When an O vacancy near the interface of SiO2 on Si0.75Ge0.25(110) strained to Si (3.5 Å into the amorphous SiO2 from interface 1, at a site bonded to 2 Si) is calculated with TASK (remark: one site in one model; shallow levels aren't counted), the stable charge across the gap of Si0.75Ge0.25 is 0.00 e.